DFT results

Calculations on Mg replacing Si (MgSi) in 4H-silicon carbide [P6_3mc] (4H polytype, charge +1, C3v symmetry, local vibrational mode: the 2nd highest of 3, mostly of atoms other than the defect's Mg, degenerate, in a phonon gap) with r2SCAN meta-GGA yield a kinetic energy distribution (KED) fraction for one carbon atom 2.11 Å from the defect's magnesium of 0.39, a kinetic energy distribution (KED) fraction for one carbon atom 2.15 Å from the defect's magnesium of 0.18 and a kinetic energy distribution (KED) fraction for one carbon atom 2.10 Å from the defect's magnesium of 0.02.
With r2SCAN meta-GGA, we obtain for a C–Si defect pair (CO–SiHf) in hafnium oxide [Pca2_1] (charge +4, at a 4-fold site of O, C1 symmetry, local vibrational mode: the 4th highest of 5) a kinetic energy distribution (KED) fraction for the Si atom in the defect of 0.24, a KE(O)/KE(mode) for O at 1.28 Å from defect C (higher ratio of 2 such atoms) of 0.21, a kinetic energy distribution (KED) fraction for the more weakly contributing of 2 O atoms located 1.28 Å from the defect C of 0.19, a normalized kinetic energy distribution (KED) weight in the mode for a neighboring O atom 1.68 Å away from the defect's Si of 0.12, a normalized kinetic energy distribution (KED) weight in the mode for a neighboring O atom 1.66 Å away from the defect's Si of 0.12 and a kinetic energy distribution (KED) fraction for the C atom in the defect of 0.07.
Calculations on a Si–Li defect pair (Si_Ge–Li_i) in germanium (at the measured lattice, charge +1, C2v symmetry, local vibrational mode: the 5th highest of 6, shared by the defect's Si and Li) with r2SCAN meta-GGA yield a fraction of the mode's kinetic energy on a Ge atom 2.53 Å from the defect's Li atom (larger fraction of 2 such atoms) of 0.03, a lower of the kinetic energy distribution (KED) fractions for the 2 germanium atoms 2.53 Å from the defect's lithium of 0.03 and an angular deviation from ⟨100⟩ of the motion of the lithium atom in the defect of 2 deg.
With r2SCAN meta-GGA, we obtain for a Cd–Si defect pair (CdIn–SiIn) in indium phosphide (charge 0, Cs symmetry, local vibrational mode: the 4th highest of 8 found about its light atoms, mostly of atoms other than the defect's Si, in a phonon gap) (remark: further local modes may be missing) a fraction of the mode's kinetic energy on a P atom 2.32 Å from the defect's Si atom (larger fraction of 2 such atoms) of 0.33, a lower of the kinetic energy distribution (KED) fractions for the 2 phosphorus atoms 2.32 Å from the defect's silicon of 0.29, a kinetic energy distribution (KED) fraction for one phosphorus atom 2.31 Å from the defect's silicon of 0.10, a kinetic energy distribution (KED) fraction for one phosphorus atom 2.28 Å from the defect's silicon of 0.08 and a fraction of the mode's kinetic energy on a nearby In atom of 0.02.
Calculations on a Li–Si defect pair (LiGa–SiGa) in gallium nitride (charge 0, Cs symmetry, local vibrational mode: the 3rd highest of 11) with r2SCAN meta-GGA (remark: may lie within the host's longitudinal optical band) yield a KE(N)/KE(mode) for N at 1.79 Å from defect Si (higher ratio of 2 such atoms) of 0.24, a kinetic energy distribution (KED) fraction for the Si atom in the defect of 0.22, a kinetic energy distribution (KED) fraction for the more weakly contributing of 2 N atoms located 1.79 Å from the defect Si of 0.22 and a polar angle θ of the displacement relative to c (defect Si) of 89 deg.